the reaction cyclo[CCH(O)CHCHCH]* → cyclo[CCCH(O)CHCH]* + H* on Ru(10-15) by rev-vdW-DF2 -> C–H distance in the transition state, breaking bond 1.60 angstrom, ν‡ (magnitude of the imaginary frequency, fixed slab) 839 cm⁻¹, q_Bader(ads) at the TS -1.22 e, zero-point energy contribution to the forward activation barrier -0.16 eV
cyclo[C(CHCH₃)CHCHCHCH]_ad + O_ad → cyclo[C(CHCH₂)CHCHCHCH]_ad + OH_ad on the (111) surface of Rh by rev-vdW-DF2 -> C–H distance in the transition state, breaking bond 1.41 angstrom, TS H···O distance (bond formation) 1.31 angstrom, ν‡ (magnitude of the imaginary frequency, fixed slab) 1525 cm⁻¹, q_Bader(ads) at the TS -0.81 e, zero-point energy contribution to the forward activation barrier -0.17 eV